Calculated properties

* Ni3Si(100)/Y2Si2O7(110) interface: r2SCAN+rVV10 with HSE06 band edges (remark: this method failed a lab check: a barrier's change between two metals on one substrate) n-type Schottky barrier height 2.30 eV, p-type Schottky barrier height 4.32 eV
* 1L-MoSTe/1L-PdS2: r2SCAN+rVV10 with HSE06 band edges conduction band offset E_c(MoSTe) − E_c(PdS2) 0.677 eV
* Pnma GeS(100) on F-43m ZnTe(110): r2SCAN+rVV10 W_sep 0.254 J/m2, minimum interfacial distance 3.50 Å, dipole potential step across the interface 0.0896 eV
* CaO(100)/ScTaO4(11-1) interface: r2SCAN+rVV10 W_sep 1.12 J/m2, minimum interfacial distance 1.97 Å, dipole potential step across the interface -2.42 eV
* TiN(100)/TbN(100) interface: r2SCAN+rVV10 minimum interfacial distance 2.40 Å, dipole potential step across the interface 0.130 eV
* CuCrO2(1-102)/PbS(100) interface: r2SCAN+rVV10 W_sep 0.827 J/m2, minimum interfacial distance 2.61 Å, dipole potential step across the interface 0.577 eV
* CoSn(10-10)/AgGaSe2(110) interface: r2SCAN+rVV10 minimum interfacial distance 2.30 Å, dipole potential step across the interface -0.589 eV
* LaS(100)/RbDyS2(0001) interface: r2SCAN+rVV10 with HSE06 band edges (remark: this method failed a lab check: a barrier's change between two metals on one substrate; 4f levels left out) n-type Schottky barrier height 2.72 eV, p-type Schottky barrier height 0.423 eV
* WSi2(001)/MnGa(001) interface: r2SCAN+rVV10 W_sep 4.12 J/m2, minimum interfacial distance 2.28 Å
* PtSSe on MoS2: r2SCAN+rVV10 with HSE06 band edges (remark: this method failed a lab check: barrier for holes) valence band offset E_v(MoS2) − E_v(PtSSe) -0.210 eV
* P42/mnm IrO2(100) on Pna21 CdP2(100): r2SCAN+rVV10 (remark: this method failed a lab check: work of separation) W_sep 1.35 J/m2
* MgB2(0001)/Na2O(111) interface: r2SCAN+rVV10 with HSE06 band edges (remark: this method failed a lab check: a barrier's change between two metals on one substrate) n-type Schottky barrier height 2.76 eV, p-type Schottky barrier height 0.833 eV
* FeAs2(101)/monoclinic Ga2O3(100), fit 2: r2SCAN+rVV10 with HSE06 band edges valence band offset E_v(FeAs2) − E_v(Ga2O3) 2.98 eV, conduction band offset E_c(FeAs2) − E_c(Ga2O3) 0.137 eV
* Fm-3m NbN(100) on Fm-3m CaS(100): r2SCAN+rVV10 minimum interfacial distance 2.50 Å, dipole potential step across the interface 0.526 eV
* ZnSe(110)/BiFeO3(11-20) interface: r2SCAN+rVV10 minimum interfacial distance 1.96 Å
* Pd2B(101)/CuAu3(111) interface: r2SCAN+rVV10 W_sep 2.62 J/m2, minimum interfacial distance 2.21 Å, work function difference (Pd2B minus CuAu3) 0.0261 eV
* ZnCdSe (50% Zn)/Cd0.625Mg0.375S0.375Se0.625 heterojunction, strained to Zn0.75Cd0.25Se (001): HSE06 + SOC conduction band offset E_c(Cd0.625Mg0.375S0.375Se0.625) − E_c(Zn0.5Cd0.5Se) 0.0775 eV, valence band offset E_v(Zn0.5Cd0.5Se) − E_v(Cd0.625Mg0.375S0.375Se0.625) 0.427 eV, calculated band gap of Zn0.5Cd0.5Se 1.73 eV, calculated band gap of Cd0.625Mg0.375S0.375Se0.625 2.24 eV
* GeAsSe(001)/ZnSiN2(010): r2SCAN+rVV10 with HSE06 band edges valence band offset E_v(GeAsSe) − E_v(ZnSiN2) 0.224 eV, conduction band offset E_c(GeAsSe) − E_c(ZnSiN2) -2.38 eV
* HfTe3(001)/GaGeTe(0001) interface: r2SCAN+rVV10 minimum interfacial distance 3.89 Å, dipole potential step across the interface 0.331 eV
* P-3m1 Sc2C(0001) on R3m InSe(0001): r2SCAN+rVV10 minimum interfacial distance 2.62 Å, dipole potential step across the interface -1.25 eV
* WC(10-10)/TeO2(100) interface, fit 3: r2SCAN+rVV10 minimum interfacial distance 2.94 Å, dipole potential step across the interface 0.177 eV
* NiTiTb (P4/nmm): revTPSS crystal density 7.80 g/cm³, density of states at the Fermi level 0.88 per eV per atom
* HoRh(110)/Ir2P(110) interface: r2SCAN+rVV10 W_sep 3.75 J/m2, minimum interfacial distance 2.36 Å, work function difference (HoRh minus Ir2P) -1.37 eV
* InN(0001)B/Li2CeN2(0001), fit 2: r2SCAN+rVV10 with HSE06 band edges valence band offset E_v(InN) − E_v(Li2CeN2) -0.688 eV, conduction band offset E_c(InN) − E_c(Li2CeN2) -2.68 eV
* Fm-3m Cu(100) on P41212 TeO2(101), fit 2: r2SCAN+rVV10 with HSE06 band edges (remark: this method failed a lab check: a barrier's change between two metals on one substrate) n-type Schottky barrier height 1.45 eV, p-type Schottky barrier height 2.67 eV
* YPt3(111)/Au(111) interface: r2SCAN+rVV10 W_sep 3.05 J/m2, minimum interfacial distance 2.87 Å, work function difference (YPt3 minus Au) -0.758 eV
* InAlAs (75% In)/InAs heterojunction, strained to AlP0.25Sb0.75 (001): HSE06 + SOC conduction band offset E_c(InAs) − E_c(In0.75Al0.25As) -0.334 eV, valence band offset E_v(In0.75Al0.25As) − E_v(InAs) -0.190 eV, calculated band gap of In0.75Al0.25As 0.839 eV, calculated band gap of InAs 0.315 eV
* Fm-3m Ag(111) on Pm-3m AuZn(111): r2SCAN+rVV10 W_sep 2.14 J/m2, minimum interfacial distance 2.59 Å, work function difference (Ag minus AuZn) 0.0139 eV
* P42/nmc ZrO2(100) on Pna21 MgGeN2(010): r2SCAN+rVV10 with HSE06 band edges valence band offset E_v(ZrO2) − E_v(MgGeN2) -1.92 eV, conduction band offset E_c(ZrO2) − E_c(MgGeN2) -0.397 eV
* Pt(111)/YCuS2(100) interface: r2SCAN+rVV10 with HSE06 band edges (remark: this method failed a lab check: a barrier's change between two metals on one substrate) n-type Schottky barrier height 1.05 eV, p-type Schottky barrier height 1.61 eV
* RuAl(110) on TiN(110) (rock salt structure): r2SCAN+rVV10 W_sep 3.64 J/m2, W_adh (upper limit 2 × metal surface energy) 3.64 J/m2, Young's contact angle 69.8 deg, interlayer distance at the interface 2.15 Å
* I41/amd Sn(100) on P63/mmc Zr3Al3C5(0001), fit 2: r2SCAN+rVV10 W_sep 2.14 J/m2, minimum interfacial distance 2.75 Å, work function difference (Sn minus Zr3Al3C5) 1.31 eV